{"compound": "bare W(110)", "system": "reaction Ru(EtCp)2 → Ru(EtCp)* + EtCp* (Ru(EtCp)2 = bis(ethylcyclopentadienyl)ruthenium) at a full inhibitor layer of pyridine (bound by pyridine → C5H4N* + ½ H2; 4.7 per nm²), 1.48 nm² cell", "method": "optB88-vdW//r2SCAN+rVV10", "remark": "not checked against measurements; from a constrained structure, not a true saddle; the inhibitors move aside, over an unknown barrier", "transition-state energy (relative to the separated reactants) [eV]": 7.24, "activation barrier (from the adsorbed state) [eV]": 8.13, "shift of the transition-state energy by the inhibitor (inhibited less uninhibited surface, each at its best site) [eV]": 10.00}
{"compound": "bare Ru(0001)", "system": "reaction [C4H9S]* + Hf(NMe2)4 → NMe2* + [C4H9S]Hf(NMe2)3 (Hf(NMe2)4 = tetrakis(dimethylamido)hafnium) at a full inhibitor layer of butanethiol (bound by BuSH → C4H9S* + ½ H2; 5.7 per nm²), 1.57 nm² cell", "method": "r2SCAN+rVV10", "remark": "not checked against measurements; a surface atom is drawn up, over an unknown barrier; an inhibitor lifts off the surface, over an unknown barrier; from a constrained structure, not a true saddle", "transition-state energy (relative to the separated reactants) [eV]": 4.79, "activation barrier (from the adsorbed state) [eV]": 5.37}
{"compound": "pristine Mo(110)", "system": "reaction HfCl4 → HfCl3* + Cl* at a full inhibitor layer of pyridine (bound by pyridine → C5H4N* + ½ H2; 4.6 per nm²), less one molecule per cell,, cell footprint 1.54 nm²", "method": "rev-vdW-DF2//r2SCAN+rVV10", "remark": "not checked against measurements; an unconfirmed saddle; the inhibitors move aside, over an unknown barrier", "transition-state energy (relative to the separated reactants) [eV]": -0.62, "activation barrier (from the adsorbed state) [eV]": 0.58, "shift of the transition-state energy by the inhibitor (inhibited less uninhibited surface, each at its best site) [eV]": 2.22}
{"compound": "a-Al2O3 with an OH site density of 7.2 sites/nm²", "system": "reaction O-H* + MoO2Cl2 → O-MoO2Cl* + HCl at a full inhibitor layer of ethanol (bound by EtOH + OH* → C2H5O* + H2O; 5.4 per nm²), less one molecule per cell,, cell footprint 1.11 nm²", "method": "HSE06-D3(BJ)//r2SCAN+rVV10", "remark": "not checked against measurements; one patch of a glass that a learned potential made; the slab has a lower form", "transition-state energy (relative to the separated reactants) [eV]": -0.50, "activation barrier (from the adsorbed state) [eV]": 0.44, "reaction energy (from the separated reactants to the adsorbed products) [eV]": -0.54, "reaction energy (from the separated reactants to the separated products) [eV]": -0.52}
{"compound": "a-SiO2 with an OH site density of 4.1 sites/nm²", "system": "reaction [C2H3O2]* + Zr(NMe2)4 → NMe2* + [C2H3O2]Zr(NMe2)3 (Zr(NMe2)4 = tetrakis(dimethylamido)zirconium) at a full inhibitor layer of acetic acid (bound by AcOH + OH* → C2H3O2* + H2O; 3.4 per nm²), cell footprint 1.45 nm²", "method": "HSE06-D3(BJ)//r2SCAN+rVV10", "remark": "not checked against measurements; from a constrained structure, not a true saddle; one patch of a glass that a learned potential made; the slab has a lower form", "transition-state energy (relative to the separated reactants) [eV]": -0.60, "activation barrier (from the adsorbed state) [eV]": 0.40}
{"compound": "pristine Cu(111)", "system": "reaction TaCl5 → TaCl4* + Cl* at a full inhibitor layer of aniline (bound by aniline → C6H6N* + ½ H2; 5.4 per nm²), cell footprint 1.48 nm²", "method": "rev-vdW-DF2//r2SCAN+rVV10", "remark": "not checked against measurements; a surface atom is drawn up, over an unknown barrier; from a constrained structure, not a true saddle; its electronic state is in doubt", "transition-state energy (relative to the separated reactants) [eV]": 2.12, "activation barrier (from the adsorbed state) [eV]": 2.48, "shift of the transition-state energy by the inhibitor (inhibited less uninhibited surface, each at its best site) [eV]": 2.87}
{"compound": "bare TiN(100)", "system": "reaction [C2H5O]* + MoCl5 → Cl* + [C2H5O]MoCl4 at a full inhibitor layer of ethanol (bound by EtOH → C2H5O* + ½ H2; 6.7 per nm²), 1.78 nm² cell", "method": "rev-vdW-DF2//r2SCAN+rVV10", "remark": "not checked against measurements; from a constrained structure, not a true saddle", "transition-state energy (relative to the separated reactants) [eV]": 0.98}
{"compound": "a-HfO2 with an OH site density of 6.7 sites/nm²", "system": "reaction O-H* + Ru(EtCp)2 → O-Ru(EtCp)* + EtCpH (Ru(EtCp)2 = bis(ethylcyclopentadienyl)ruthenium), cell footprint 1.19 nm²", "method": "ωB97M-V//r2SCAN+rVV10", "remark": "r2SCAN+rVV10 missed its lab check on barriers; one patch of a glass that a learned potential made", "transition-state energy (relative to the separated reactants) [eV]": 0.91}
{"compound": "NH2/NH-terminated amorphous Si3N4 (4.3 NH2/nm², 4.3 NH/nm²)", "system": "reaction [C5H7O2]* + Hf(NEtMe)4 → NEtMe* + [C5H7O2]Hf(NEtMe)3 (Hf(NEtMe)4 = tetrakis(ethylmethylamido)hafnium) at a full inhibitor layer of acetylacetone (enol) (bound by Hacac + NH2* → C5H7O2* + NH3; 3.4 per nm²), less one molecule per cell,, cell footprint 1.16 nm²", "method": "HSE06-D3(BJ)//r2SCAN+rVV10", "remark": "not checked against measurements; from a constrained structure, not a true saddle; its edge-sharing tetrahedra may be unusually reactive; one patch of a glass that a learned potential made; the slab has a lower form", "transition-state energy (relative to the separated reactants) [eV]": 3.18}